Computed values

Q: What does PBEsol on HSE06 geometries give for a pair made of substitutional Zn and a H interstitial defect in Si (charge 0, spin 1/2, about C1 symmetry, nucleus: Si with 4 Si at 2.36 to 2.37 Å, 7.77 Å from the atom with the most spin) (remark: probably depends on the cell's size; the isotropic part lacks core polarization)?
A: The isotropic ²⁹Si hyperfine coupling a is -5.95 MHz and the axial ²⁹Si hyperfine coupling b (A∥ = a + 2b) is -2.96 MHz.

Q: What does r2SCAN on HSE06 geometries give for Mn on Si's site in 4H-SiC [P63mc] (4H polytype, charge -2, spin 5/2, on the hexagonal site of Si, about C3v symmetry, nucleus: Si with 4 C at 1.82 to 1.90 Å, 3.08 Å from the atom with the most spin, mean of 3 alike) (remark: the isotropic part lacks core polarization)?
A: The isotropic ²⁹Si hyperfine coupling a is -5.54 MHz and the axial ²⁹Si hyperfine coupling b (A∥ = a + 2b) is -0.45 MHz.